compound	functional	remark	log10 of the upper limit to the rate constant in s⁻¹ at 300 °C in 100 Pa of N₂
gas-phase reaction Al(MeCp)Cl2 → Al(MeCp)Cl + Cl	a collision-limit estimate on r2SCAN-D4//PBE0-D3(BJ) with Lindemann falloff	not checked against measurements	-25.4